Calculated properties

## V4Mo3Fe (space group P4/mmm), neutral Fe-on-Mo antisite defect (Fe_Mo) (8-fold site), 32-atom supercell
PBEsol results
remark: doubtful
cell spin magnetic moment: 2.36 Bohr magnetons

## CaSO4 (space group I41/a), neutral Ca vacancy, 24-atom cell
r2SCAN results
cell spin magnetic moment: 2 Bohr magnetons
maximum atom-resolved spin moment: 0.202 Bohr magnetons